- one added water molecule (whole or as two hydroxyls) in amorphous In-Zn oxide (In:Zn = 1:5), charge 0, as two hydroxyls, with O bonded to Zn at 2.05 Å, Zn at 2.06 Å, Zn at 2.21 Å, and O bonded to Zn at 1.95 Å, Zn at 2.01 Å, Zn at 2.05 Å: DFT-r2SCAN (remark: a learned potential made the glass) highest harmonic wavenumber of the defect's atoms, with the host held 3678 cm-1, mean Bader charge of that O -1.28 e
- F on O's site in amorphous In-Ga-Zn oxide (In:Ga:Zn = 2:1:1), charge -1, as a fluoride ion, with two electrons trapped near it, with F bonded to Zn at 1.99 Å, Zn at 2.12 Å, In at 2.30 Å: DFT-r2SCAN (remark: a learned potential made the glass; in a larger cell the conduction band may take its electrons) highest harmonic wavenumber of the defect's atoms, with the host held 363 cm-1, Bader charge of that F -0.81 e
- interstitial O in amorphous In-Ga oxide (In:Ga = 1:5), charge -2, as an oxide ion, with O bonded to Ga at 1.89 Å, Ga at 1.94 Å, Ga at 1.97 Å: DFT-r2SCAN (remark: a learned potential made the glass) highest harmonic wavenumber of the defect's atoms, with the host held 619 cm-1, Bader charge of that O -1.33 e
- fluorine interstitial defect in a-In-Zn-O, In/Zn = 1/2, charge -1, as a fluoride ion, with F bonded to In at 2.23 Å, Zn at 2.32 Å, In at 2.53 Å, In at 2.56 Å: DFT-r2SCAN (remark: a learned potential made the glass) highest harmonic wavenumber of the defect's atoms, with the host held 327 cm-1, Bader charge of that F -0.82 e